the gas-phase reaction CH2C(OH)CHCO → CH2C(CH)OH + CO | RPBE//PBE0-D3(BJ) (remark: not checked against measurements; a species has a lower, rearranged form) | ΔrH(298 K) 284.9 kJ/mol
the gas-phase reaction SiMe3(iPr) → SiHMe3 + propene | PBE0-D3(BJ) (remark: not checked against measurements) | ΔH_rxn at 298 K 124.3 kJ/mol | ΔS(298 K, 1 bar) for the reaction 165 J/(mol K)